- PdNi3Ge2Si2 in Pm, #6, -1% (001) biaxial strain: PET-OMat-S (machine-learned potential) strain energy E_s 1.697 meV per atom, average in-plane stress (σ_xx + σ_yy)/2 (tensile > 0) -2.029 GPa
- Bi2Te2Se, sheet, +2.4% biaxial strain in its plane: r2SCAN+D3(BJ) E_vac − E_CBM 4.8 eV
- In3PAsSb in P3m1, #156: PBEsol average volume per atom 29 Å³/atom
- InGaO3 in R3c, #161, +1.5% (11-20) biaxial strain: PBE calculated band gap 1.3 eV [lab value: unstrained InGaO3 (β-Ga2O3 type, C2/m): band gap = 3.3 eV (approximate)]
- Cu6SbAsS8 in Pm: PET-OMAD-S (machine-learned potential) average volume per atom 18 Å³/atom
- ordered Sn0.5Ge0.5C7 in P-4m2, #115, -0.5% (001) biaxial strain: RPBE+D3 average volume per atom 8 Å³/atom
- CdCl2 in R-3m: rVV10 (remark: doubtful) Poisson's ratio (Hill) 0.308
- MnFe3 in C2/m, #12: RPBE density of states within about 0.4 eV of the Fermi energy 1.083 states/eV per atom, largest single-site spin moment (m_max) 2.033 μB
- Mo3Cr3Ga2 in R32: PET-OMat-S (machine-learned potential) average volume per atom 14 Å³/atom
- FePd2Pt in Pmmm, +1.6% uniaxial strain along [010]: SevenNet-l3i5 (machine-learned potential) average volume per atom 15 Å³/atom
- InP3O9 in Cc, #9, -0.5% (001) biaxial strain: r2SCAN strain energy E_s 0.424 meV per atom, average in-plane stress (σ_xx + σ_yy)/2 (tensile > 0) -0.634 GPa
- Cs2AuAsCl6 in P4/mmm, on the lattice of Cs2AuSbCl6: LDA (remark: doubtful: the k-mesh, or the interpolation on it, may be too coarse) electronic DOS g(E_F) 0.145 states/eV per atom